First-principles data

With optB88-vdW, we obtain for TiCoGe<sub>2</sub>Si<sub>2</sub> (space group R3m) a density of states within about 0.4 eV of the Fermi level of 0.408 states/eV per atom. With GFN1-xTB (tight binding), we obtain for Nb<sub>3</sub>S<sub>4</sub> (space group P6<sub>3</sub>/m) a density of states within about 0.4 eV of the Fermi level of 0.744 states/eV per atom. Calculations on aluminum at the indium position (AlIn) in LuAu<sub>2</sub>In (space group Fm-3m) (12.5% Al doping) with DFT (LDA) yield a density of states within about 0.4 eV of the Fermi level of 0.367 states/eV per atom. With TPSS, we obtain for Zr substituting for Sc in rock-salt ScN (space group Fm-3m) (1 in 16) a density of states within about 0.4 eV of the Fermi level of 0.068 states/eV per atom. Calculations on LiPdAl<sub>2</sub> (space group Fm-3m) with DFT (LDA) yield a density of states within about 0.4 eV of the Fermi level of 0.211 states/eV per atom. With vdW-DF-C09, we obtain for Cd<sub>7</sub>Ag (space group Fm-3m) a density of states within about 0.4 eV of the Fermi level of 0.351 states/eV per atom and a highest zone-centre vibration of the computed cell of 176.0 cm⁻¹. With r²SCAN+D3(BJ), we obtain for a neutral As vacancy in Nb4AsP3 (space group C2) (32-atom cell) a density of states within about 0.4 eV of the Fermi level of 0.352 states/eV per atom. With SCAN, we obtain for a (1 0 0)-oriented surface of IrPtGe<sub>2</sub> (space group Pmn2<sub>1</sub>) (7.3 Å thick film) a density of states within about 0.4 eV of the Fermi level of 0.470 states/eV per atom. Calculations on Pt2SSe2Te (space group Pm) with DFT (LDA) yield a density of states within about 0.4 eV of the Fermi level of 0.297 states/eV per atom. With DFT (r2SCAN), we obtain for Ti<sub>2</sub>Al<sub>3</sub>Si (space group Pm) a density of states within about 0.4 eV of the Fermi level of 0.556 states/eV per atom and an energy of mixing from TiSi2 and TiAl2 in the Cmcm structure of 22.90 meV/atom. Calculations on SrGaAl<sub>2</sub>As (space group P3m1) with vdW-DF yield a density of states within about 0.4 eV of the Fermi level of 0.233 states/eV per atom. Calculations on tungsten at the molybdenum position (WMo) in NbMoSe<sub>4</sub> (space group P-6m2) (1 in every 4 substituted) with rev-vdW-DF2 yield a density of states within about 0.4 eV of the Fermi level of 0.406 states/eV per atom. Calculations on TiNbC<sub>2</sub> (space group R-3m) with DFT (PBEsol) yield a density of states within about 0.4 eV of the Fermi level of 0.314 states/eV per atom. With revPBE, we obtain for a 2D slab of Hf<sub>3</sub>TaTeSe<sub>7</sub> (remark: doubtful) a density of states within about 0.4 eV of the Fermi level of 0.319 states/eV per atom. With r²SCAN+rVV10, we obtain for NiO (space group Fm-3m) (remark: not the ground state) a density of states within about 0.4 eV of the Fermi level of 0.036 states/eV per atom. With DFT (LDA), we obtain for cadmium at the silver position (CdAg) (site 1 of 2) in Ag<sub>4</sub>CuAl<sub>5</sub> (space group P-6m2) (25% Cd doping) a density of states within about 0.4 eV of the Fermi level of 0.298 states/eV per atom. With DFT (LDA), we obtain for MoReS<sub>4</sub> (space group C2/m) a density of states within about 0.4 eV of the Fermi level of 0.409 states/eV per atom. With PW91, we obtain for boron at the carbon position (BC) in Si<sub>2</sub>CGe (space group R3m) (1 in every 7 substituted) a density of states within about 0.4 eV of the Fermi level of 0.198 states/eV per atom. With DFT (PBEsol), we obtain for CuZnO<sub>2</sub> (space group R3m) a density of states within about 0.4 eV of the Fermi level of 0.636 states/eV per atom. With DFT (r2SCAN), we obtain for neutral boron at an interstitial site (B<sub>i</sub>) in hcp Ru (36-atom simulation cell) a density of states within about 0.4 eV of the Fermi level of 0.774 states/eV per atom. With DFT (PBEsol), we obtain for a neutral mercury vacancy (VHg) in Na<sub>2</sub>HgSn (space group F-43m) (32-atom simulation cell) a density of states within about 0.4 eV of the Fermi level of 0.229 states/eV per atom. Calculations on a neutral silicon vacancy (VSi) (next to 6 Hf and 2 Si) in C49 HfSi<sub>2</sub> (30-atom simulation cell) with WC yield a density of states within about 0.4 eV of the Fermi level of 0.241 states/eV per atom. With WC, we obtain for Si2C (space group Pm) (remark: doubtful) a density of states within about 0.4 eV of the Fermi level of 0.181 states/eV per atom. With revPBE, we obtain for lead at the aluminum position (PbAl) in PtCuAl<sub>4</sub> (space group I422) (1 in every 16 substituted) a density of states within about 0.4 eV of the Fermi level of 0.369 states/eV per atom.